Computed values

We ran DFT (r2SCAN) on orthorhombic Fe2CoNi2Ir7 (Cmm2, No. 35) (2/2 superlattice) and found that its DOS near E_F (about ±0.4 eV) is 1.031 states/eV per atom, its spin polarisation near the Fermi level is -5.66 % and its largest on-site spin moment is 3.176 μB.
When B2 NiMn (Pm-3m) is calculated with DFT (r2SCAN), the bulk modulus is 151 GPa.
When orthorhombic FeCoPt2 (Pmm2, No. 25) is calculated with PET-OMat-S (machine-learned potential), the bulk modulus is 90 GPa.
We ran DFT (PBEsol) on ScNiGa (Imma) and found that its DOS near E_F (about ±0.4 eV) is 0.729 states/eV per atom, its modulus of rigidity (Hill average) is 69.69 GPa, its E_VRH is 177.1 GPa, its highest Γ-point phonon frequency of the simulation cell is 314.8 cm-1, its ν_VRH is 0.271 and its polycrystalline longitudinal elastic wave velocity v_l is 5.842 km/s.
When cubic Be4CoAl (F-43m, No. 216) is calculated with PET-OMat-S (machine-learned potential), the volume per atom is 8.9 Å³/atom.
When tetragonal Pd4AgAuSn2 (P4/mmm, No. 123) (1/1 superlattice) is calculated with vdW-DF3-opt2, the heat of formation is -0.37 eV/atom.
We ran hybrid DFT (HSE06) on NbW2Al (P4/mmm) and found that its elastic modulus C33 is 236.2 GPa, its elastic modulus C44 is 160.9 GPa, its ν_VRH is 0.350, its polycrystalline longitudinal elastic wave velocity v_l is 5.102 km/s, its v_t (polycrystal) is 2.450 km/s and its Debye temperature from elastic constants is 325.5 K.
We ran HSEsol on trigonal ZrNbC (P3m1, No. 156) (3/3 superlattice) and found that its calculated bandgap is 0.00 eV.
We ran WC on FeMoCoPt (P4/mmm) (2 + 2 superlattice) and found that its magnetization M is 0.86 Bohr magnetons per atom.
When rhombohedral LiCoIrSi (R-3m, No. 166) (2/2 superlattice) is calculated with DFT (PBEsol), the bulk modulus is 217 GPa.
When wolframite-type scandium niobate is calculated with HSE06+BSE, the E_b (lowest direct exciton) is 0.639 eV, the energy of the lowest optically active exciton is 4.728 eV and the n(589 nm) with excitonic effects is 2.340.
When tetragonal NbAl (I41/amd, No. 141) is calculated with DFT (r2SCAN), the heat of formation is -0.28 eV/atom.